Computed values

At the r²SCAN+rVV10 level, ordered In0.75Al0.25Se (space group I-42m, No. 121) shows a mass per unit volume of 5.39 g/cm3, an energy above the convex hull of competing phases of 78 meV/atom and a cohesive energy (E_coh) of 3.47 eV/atom.
According to r²SCAN, Sc2YCsTe4 (space group R-3m, No. 166) has a mass per unit volume of 5.33 g/cm3, an energy above the convex hull of competing phases of 43 meV/atom, a cohesive energy (E_coh) of 4.20 eV/atom and a DOS at the Fermi level of 0.36 per eV per atom.
At the r²SCAN level, In2SrO4 (space group Fd-3m, No. 227) shows a mass per unit volume of 5.96 g/cm3 and a cohesive energy (E_coh) of 4.75 eV/atom.
According to r²SCAN+rVV10, Zr2O2SeS (space group P4/nmm, No. 129) has a mass per unit volume of 6.30 g/cm3, an energy above the convex hull of competing phases of 17 meV/atom and a cohesive energy (E_coh) of 6.65 eV/atom.
According to r²SCAN, GaIr2 (space group P2/m, No. 10) has a mass per unit volume of 17.81 g/cm3, an energy above the convex hull of competing phases of 51 meV/atom, a cohesive energy (E_coh) of 5.94 eV/atom and a DOS at the Fermi level of 0.42 per eV per atom.
According to r²SCAN, Zr6Hf6Mg2CaLi18N24 (space group C2/m, No. 12) has a mass per unit volume of 6.06 g/cm3, an energy above the convex hull of competing phases of 11 meV/atom and a cohesive energy (E_coh) of 5.29 eV/atom.
According to r²SCAN+rVV10, In2Li5SbTe2Se2S4 (space group P2, No. 3) has a mass per unit volume of 3.82 g/cm3, an energy above the convex hull of competing phases of 89 meV/atom and a cohesive energy (E_coh) of 3.34 eV/atom.
According to r²SCAN, Al7O9N (space group C2/m, No. 12) has a mass per unit volume of 3.39 g/cm3, an energy above the convex hull of competing phases of 136 meV/atom and a cohesive energy (E_coh) of 6.24 eV/atom.